DFT results

Q: What does r2SCAN give for rhombohedral ClCo₂Sm₂ [R3̄m]?
A: The B0 is 56 GPa.